Computed values

(010)-oriented BeCd₂SeTe₂ surface (space group Imm2), film 8.5 angstroms in thickness; DFT-HSE06; theoretical smallest direct gap 2.020 eV
CaTl2Br4 (space group C2/m), (100) surface, 18.3 Å film; DFT (LDA); theoretical smallest direct gap 3.359 eV
RbAgC2 (space group P4/mmm), (110) surface, 18.9 Å film; DFT-HSE06; theoretical smallest direct gap 3.589 eV
(001)-oriented ordered PbS₀.₈Se₀.₂ surface (space group I4/m), film 11.9 angstroms in thickness; DFT-r2SCAN; theoretical smallest direct gap 1.710 eV
(010)-oriented Cs₂In₂As₂O surface (space group C2/m), film 8.7 angstroms in thickness; DFT-PBEsol; theoretical smallest direct gap 0.847 eV
AlTiTaO6 (space group P42nm), (100) surface, 6.9 Å film; DFT-PBEsol; theoretical smallest direct gap 2.511 eV
MgZn4Se5 (space group I-4), (100) surface, 9.0 Å film; DFT (LDA); theoretical smallest direct gap 1.140 eV
BiSbSeTe₂ (space group R3m), freestanding sheet, layer count 2; DFT-HSE06; theoretical smallest direct gap 1.005 eV
Ba₂TiSe₄, (100) thin film, about 7 Å thick, orientation given in the ordered crystal's axes, with sulfur in place of the outermost selenium; DFT-HSE06; theoretical smallest direct gap 0.750 eV
SrMg2CrN4 (space group Pmn21); DFT-r2SCAN; theoretical smallest direct gap 1.994 eV
LiBi₃O₄At₂ (space group Amm2); DFT-r2SCAN; theoretical smallest direct gap 2.009 eV
ordered ZrS₁.₅Se₀.₅ (space group Pmn2₁); DFT (LDA); theoretical smallest direct gap 0.733 eV
(112̄0)-oriented ordered Mg₀.₂Cd₀.₂Zn₀.₆Te surface (space group R3m), film 8.8 angstroms in thickness; HSE12s; theoretical smallest direct gap 2.714 eV
ScBi₂S₄Cl (space group C2/m); DFT-HSE06; theoretical smallest direct gap 2.923 eV
(010)-oriented ordered Mg₀.₅Cd₀.₅S surface (space group Cm), film 10.2 angstroms in thickness; DFT-PBEsol; theoretical smallest direct gap 2.350 eV
(110)-oriented α-lithium oxide surface, film 8.1 angstroms in thickness; SCAN; theoretical smallest direct gap 3.945 eV